Computed values

ωB97X-D3(BJ) run on the gas-phase protolysis ZrCl3I + HI → ZrCl2I2 + HCl finished: ΔS_rxn at 298 K and 1 bar = -1.9 J/(mol K), zero-point energy difference (products minus reactants) = 2.2 kJ mol⁻¹
binary-encounter-Bethe (BEB) theory on G0W0 levels//ωB97X-D3(BJ) run on gaseous Sn(OMe)2, name: dimethoxotin (remark: not checked against measurements) finished: total electron ionization cross section at 10 eV = 0.0597 Å², total electron ionization cross section at 12 eV = 0.799 Å², total electron ionization cross section at 15 eV = 2.25 Å², total electron ionization cross section at 20 eV = 5.32 Å², total electron ionization cross section at 30 eV = 9.63 Å², total electron ionization cross section at 50 eV = 13.2 Å²
r²SCAN+rVV10 run on a single Co adatom on Cu(100) with Zn in a quarter of its top layer (remark: not checked against measurements; the added element's arrangement is assumed) finished: lowest hopping diffusion barrier = 0.662 eV, exchange diffusion barrier with a surface atom = 0.789 eV
rev-vdW-DF2//r²SCAN+rVV10 run on (0001)-oriented beta-Si3N4 with surface concentrations of 6.0 NH2/nm2 and 6.0 NH/nm2, reaction N-SiH2(NHtBu)* + H → N-SiH2* + tBuNH2 (ligand's removal by a hydrogen atom; following N-H* + SiH2(NHtBu)2 → N-SiH2(NHtBu)* + tBuNH2; the grafted Si is bonded to one NH of the surface), simulation cell of area 1.50 nm² (remark: not checked against measurements) finished: final-state energy with the by-product desorbed, referenced to the isolated reactants = -0.28 eV
DD-r²SCAN run on α-quartz SiO2 (P3221), B on Si's site next to interstitial Cu, net spin 1 μB at charge +1 and 0 μB at charge 0 (remark: one vibration describes it poorly; such values missed their lab check) finished: Huang–Rhys factor in charge state +1, starting from the geometry of charge state 0 = 64, effective phonon frequency ħΩ for charge state +1 in the +1/0 configuration coordinate diagram = 16 meV, Huang–Rhys factor in charge state 0, starting from the geometry of charge state +1 = 71, effective phonon frequency ħΩ for charge state 0 in the +1/0 configuration coordinate diagram = 15 meV, emission FWHM at 0 K for electron capture in charge state +1 = 0.55 eV, spectral width of the emission at T = 0 K (h⁺ capture, initial q = 0) = 0.54 eV
RPBE//rev-vdW-DF2 run on reaction Ta(CH3)3Cl2* → Ta(CH3)2Cl2* + CH3* on Al-terminated Al3Ta(110) whose surface already holds 7.2 CH3 per nm², A = 1.4 nm² (remark: the layer has a lower arrangement that the search missed; the barrier may be too high, as the path starts above the reactants' lowest state; the layer rearranges into a higher form than its reference, and a lower one may exist; a lower path may have been missed; only an estimate, as no saddle converged; DFT didn't follow the whole path) finished: ETS relative to the gas-phase reactant = 2.07 eV
r²SCAN+rVV10//rev-vdW-DF2 run on the reaction W((CH3)3CN)2(N(CH3)2)2(g) + 6 O2(g) → W(s) + 12 CO(g) + 15 H2(g) + 2 N2(g) (remark: this method missed its lab check, putting depositions too far uphill) finished: ΔE_elec of reaction = -0.59 eV, thermodynamic driving force as ΔG of reaction at 200 °C, each gas at 1 bar = -18.61 eV, thermodynamic driving force as ΔG of reaction at 300 °C, each gas at 1 bar = -21.61 eV, thermodynamic driving force as ΔG of reaction at 400 °C, each gas at 1 bar = -24.64 eV
LC-ωPBE-D3(BJ)/SMD//B3LYP-D4 run on aqueous reaction H2O2 + Si(OH)3(OSi(OH)2(NHSiH3)) → SiH3(NH2) + Si(OH)2(OOH)(OSi(OH)3), undissociated solutes at 1 mol L⁻¹ in pure water, no explicit solvent molecules (remark: checked against only a few measurements) finished: Gibbs free energy of reaction at 25 °C = -3.4 kJ mol⁻¹
DFT-LDA run on Al2Te3 bilayer of the α-In2Se3 type, fourfold side down over fourfold side up, going from AcBbA BcCaB to AcBbA CaAbC stacking by sliding, sites labeled bottom to top, uppercase for anions and lowercase for cations (remark: the same calculation in r2SCAN+rVV10 missed its lab check) finished: shear soliton width (Frenkel-Kontorova model) = 4.01 nm
G0W0@ωB97X-D3(BJ)//ωB97X-D3(BJ) run on gaseous Sc(vinyl)3, name: trivinylscandium (remark: not checked against measurements) finished: binding energy of occupied level 7, counted from the highest, with levels of like energy grouped = 15.7 eV, binding energy of occupied level 8, counted from the highest, with levels of like energy grouped = 18.7 eV, binding energy of occupied level 9, counted from the highest, with levels of like energy grouped = 24.0 eV, binding energy of occupied level 10, counted from the highest, with levels of like energy grouped = 37.9 eV
RPBE on r²SCAN geometries run on IrAl (Pm-3m), Sn on Al's site (remark: not checked against measurements) finished: defect formation energy of dissolved Sn, chemical potentials fixed by bulk Sn and bulk Al = 3.16 eV
r2SCAN meta-GGA run on amorphous In-Ga-Zn oxide (In:Ga:Zn = 3:1:2), O atom (bonded to 2 In and 2 Zn; 3.78 Å from the defect) at an O vacancy with one H 2.1 Å away (charge -1; as H on metal; the missing O was bonded to 3 In; the metals nearest to the vacant site are In at 1.8 Å, In at 2.1 Å, In at 2.5 Å, In at 3.7 Å and In at 3.7 Å) (remark: such values missed their lab check; a learned potential made the glass; the structure isn't a minimum in HSE06; it may ionize in a larger cell; metals trap two of the electrons, and in HSE06 such forms are almost never as stable as charge +1) finished: C_Q(¹⁷O) = 2.36 MHz, ηQ = 0.40